Computed values

| formula | space group | system | theory | remark | result |
|---|---|---|---|---|---|
| YSc4GaN6 | C2 | on the lattice of YSc4InN6 | PBE | doubtful | electron effective mass 0.31 m_e |
| Sn3ZnO4 | - | isolated sheet, in-plane strain: +3%, biaxial | HSE06@PBE | - | theoretical direct band gap 3.566 eV |
| Ga3RuC4 | Immm | - | MACE-MPA-0 (machine-learned potential) | - | volume 11.0 Å^3/atom |
| ordered Ba0.5Ca0.5TiO3 | P4/mmm | - | PW91 | doubtful | hole effective mass (harmonic mean over directions) 1.575 m_e |